Computed values

compound, theory, remark, log10 of an upper limit on the rate constant (cm³ molecule⁻¹ s⁻¹) at 100 °C in the high-pressure limit, log10 of an upper limit on the rate constant (cm³ molecule⁻¹ s⁻¹) at 200 °C in the high-pressure limit, log10 of an upper limit on the rate constant (cm³ molecule⁻¹ s⁻¹) at 300 °C in the high-pressure limit, log10 of an upper limit on the rate constant (cm³ molecule⁻¹ s⁻¹) at 400 °C in the high-pressure limit
AlF3 + TiCl4 → AlClF2 + TiCl3F (gas-phase ligand exchange), collision-limit rate theory on ωB97M-V//ωB97X-D3(BJ), "not checked against measurements; no saddle was found, and the real rate may be far lower", -9.5, -9.5, -9.5, -9.4